Simulation summary

Q: What does r2SCAN give for Cu₄IrO₄ (Pmmm)?
A: The E_form is -0.64 eV atom⁻¹.

Task: estimate the r2SCAN+U result for Ti₃O₄ (Pmmm).
Answer: theoretical direct band gap 0.68 eV